Calculated properties

formula  space group  system  functional  result
tetragonal HfRhPtZn intermetallic  I-4m2, no. 119  Au(Pt), sublattice concentration 1/8  rMS-RPBEl  average DOS within approximately ±0.4 eV of the Fermi level 0.309 states/eV per atom
monoclinic In3N2As  Cm, no. 8  neutral v(In) (site 6 of 6), cell size N_atoms = 36  MS0  average DOS within approximately ±0.4 eV of the Fermi level 0.107 states/eV per atom
tetragonal Y5Bi4S (yttrium bismuth sulfide)  I4/m, no. 87  (001) facet, film 12.3 angstroms in thickness  GGA-PBEsol  average DOS within approximately ±0.2 eV of the Fermi level 0.264 states/eV per atom
hexagonal FePtMn6 intermetallic  P-6m2, no. 187  -  PET-OMat-S (machine-learned potential)  E_form -0.09 eV per atom